First-principles data

amorphous InGaZnO4 cooled from the melt at 270 K/ps, Ga atom (with a share of the trapped electrons; neighbours O at 1.89, 1.89 and 1.95 Å; nearest metal Zn at 2.53 Å; 1.45 Å from the defect) at an O vacancy (charge 0; the missing O was bonded to 1 In, 1 Ga and 2 Zn; nearest metals Ga at 1.5 Å, Zn at 1.8 Å, In at 2.3 Å, Zn at 2.6 Å and Ga at 3.4 Å) by LAK ΔSCF on r²SCAN geometries (remark: not checked against measurements; a learned potential made the glass; the structure isn't a minimum in HSE06; includes a lasting rearrangement of the glass) → Ga 2p XPS binding energy shift vs. the mean over Ga atoms in the defect-free film -0.91 eV
amorphous Ga2O3, Ga atom (with a share of the trapped electrons; neighbours O at 1.87, 1.87 and 1.88 Å; nearest metal Ga at 2.38 Å; 4.71 Å from the defect) at interstitial H (charge -1; as a hydroxyl; nearest metals Ga at 2.4 Å, Ga at 2.4 Å, Ga at 2.8 Å, Ga at 3.0 Å and Ga at 3.3 Å) by HSE06 ΔSCF on r²SCAN geometries (remark: not checked against measurements; a learned potential made the glass; metals trap two of the electrons, and in HSE06 such forms are almost never as stable as charge +1; includes a lasting rearrangement of the glass; without the cell's charged background, about 0.2 eV higher per unit of positive charge) → Ga 2p XPS binding energy shift vs. the mean over Ga atoms in the defect-free film -0.69 eV